At the r2SCAN+rVV10 level, Hg3ZrS2Cl6 in P21/c shows a mass density of 5.18 g/cm^3, an E_hull (compound itself excluded from the hull) of -33 meV per atom and an E_coh of 3.11 eV/atom. In the lab, Hg3ZrS2Cl6 (monoclinic) shows a density of 5.13 g/cm³ (X-ray density).
At the r2SCAN level, cubic Pd3LaS4 in Pm-3n, no. 223 shows a mass density of 6.29 g/cm^3, an E_hull (compound itself excluded from the hull) of -40 meV per atom, an E_coh of 4.63 eV/atom and a N(EF) of 0.44 per eV per atom.
According to r2SCAN+rVV10, half-Heusler TiPtGe in F-43m has a mass density of 10.05 g/cm^3, an E_hull (compound itself excluded from the hull) of -211 meV per atom and an E_coh of 5.99 eV/atom.
According to r2SCAN, YbPd in Pm-3m has a mass density of 11.15 g/cm^3, an E_hull (compound itself excluded from the hull) of 23 meV per atom, an E_coh of 3.91 eV/atom and a N(EF) of 2.63 per eV per atom.
At the r2SCAN level, monoclinic ScNaGe2O6 in C2/c, no. 15 shows a mass density of 4.13 g/cm^3, an E_hull (compound itself excluded from the hull) of -29 meV per atom and an E_coh of 5.42 eV/atom.
According to r2SCAN, orthorhombic PdHf in Cmcm, no. 63 has a mass density of 12.86 g/cm^3, an E_hull (compound itself excluded from the hull) of -9 meV per atom, an E_coh of 5.96 eV/atom and a N(EF) of 0.56 per eV per atom.
According to r2SCAN, monoclinic CsAgSe2O8 in C2/m, no. 12 has a mass density of 4.31 g/cm^3, an E_hull (compound itself excluded from the hull) of 31 meV per atom and an E_coh of 3.39 eV/atom.
At the r2SCAN+rVV10 level, Nd4O4Se3 in Amm2 shows a mass density of 6.69 g/cm^3 and an E_hull (compound itself excluded from the hull) of -22 meV per atom. Experiment gives it a density of 6.76 g/cm³ (directly measured density).
At the optB86b-vdW level, 1T-zirconium diselenide shows a mass density of 5.49 g/cm^3 and an E_hull (compound itself excluded from the hull) of -89 meV per atom. In the lab, it shows a density of 5.48 g/cm³ (hexagonal).
According to r2SCAN, orthorhombic ZnCa2Si in Amm2, no. 38 has a mass density of 2.86 g/cm^3, an E_hull (compound itself excluded from the hull) of 51 meV per atom, an E_coh of 3.01 eV/atom and a N(EF) of 0.40 per eV per atom.
According to r2SCAN+rVV10, RbLa2Ag3Te8 in Cm has a mass density of 6.14 g/cm^3, an E_hull (compound itself excluded from the hull) of 93 meV per atom, an E_coh of 3.59 eV/atom and a N(EF) of 0.26 per eV per atom.
At the r2SCAN level, cubic Ga3Fe13 in Pm-3m, no. 221 shows a mass density of 8.06 g/cm^3, an E_hull (compound itself excluded from the hull) of 23 meV per atom, an E_coh of 4.40 eV/atom and a N(EF) of 0.63 per eV per atom.
At the r2SCAN level, trigonal Tl7Hg2 in P-3m1, no. 164 shows a mass density of 11.52 g/cm^3, an E_hull (compound itself excluded from the hull) of 4 meV per atom, an E_coh of 1.72 eV/atom and a N(EF) of 0.39 per eV per atom.
At the r2SCAN level, SiO2 in Fd-3m shows a mass density of 1.97 g/cm^3 and an E_coh of 6.45 eV/atom. In the lab, it shows a density of 2.2 g/cm³ (β-cristobalite (high), high-temperature phase). In the lab, SiO2 (quartz, P3121) shows a cohesive energy of 1851 kJ/mol, or 6.395 eV per atom (0 K).
At the rev-vdW-DF2 level, rhombohedral Pd2Te3 in R-3m, no. 166 shows a mass density of 8.29 g/cm^3, an E_hull (compound itself excluded from the hull) of 15 meV per atom and a N(EF) of 0.39 per eV per atom.
At the r2SCAN level, monoclinic In2Ti6O in C2/m, no. 12 shows a mass density of 6.03 g/cm^3, an E_hull (compound itself excluded from the hull) of -31 meV per atom, an E_coh of 4.81 eV/atom and a N(EF) of 0.47 per eV per atom.